Calculated properties

With r²SCAN+rVV10, we obtain for a 6-atom Fe cluster on bare GaN(10-10) (lowest flat-lying form) (remark: the flat form isn't level) a r_min(Fe-Fe) within the cluster of 2.21 Å, a shortest distance to a surface N atom of 1.91 Å, a total Bader charge of the cluster of 1.57 e, a net Hirshfeld spin moment of the cluster of 19.6 Bohr magnetons and a cluster/support interaction energy with the isolated cluster kept at its adsorbed geometry (positive for attraction) of 10.53 eV.